Calculated properties

FePt4Pd, (101)-oriented slab, about 11 Å thick, with nickel in place of the outermost platinum
functional: HSE12s
magnetic moment: 1.02 μB/atom

VSnSSe3 in Pm, no. 6
functional: r2SCAN meta-GGA
magnetic moment: 0.17 μB/atom

(110) NiAu3 surface in P4/mmm, no. 123, t_film = 4.1 Å
functional: HSE06 hybrid DFT
magnetic moment: 0.20 μB/atom

TiCu2Ag6 in Immm, no. 71
functional: HSE06 hybrid DFT
remark: doubtful: the run may have ended in a false, metastable or unconverged electronic or spin state
magnetic moment: 0.23 μB/atom

(10-10) La3CoGa3Ge2 surface in P-62m, no. 189, t_film = 12.4 Å
functional: r2SCAN meta-GGA
magnetic moment: 0.09 μB/atom

MoRu6, (001)-oriented slab, thickness ≈ 12 Å, indexed as {210} in the underlying cubic cell, Co substituted for the outermost Ru
functional: DFT-LDA
magnetic moment: 0.16 μB/atom

Ir2CoZn, (100)-oriented slab, film thickness ~9 Å
functional: vdW-DF-C09
magnetic moment: 0.21 μB/atom

BaFe2P2O8 in R-3, no. 148
functional: r2SCAN meta-GGA
magnetic moment: 0.62 μB/atom